a-InGaZnO$_{4}$ at a low density of 4.75 g/cm³, O atom (bonded to 2 In and 2 Zn; 3.79 Å from the defect) at an O vacancy (charge 0; the missing O was bonded to 2 In, 1 Ga and 1 Zn; nearest metals Zn at 1.8 Å, Ga at 1.9 Å, In at 2.6 Å, In at 2.6 Å and Ga at 3.3 Å); LAK on r²SCAN geometries (remark: such values missed their lab check; a learned potential made the glass); quadrupole coupling C_Q of ¹⁷O: 2.37 MHz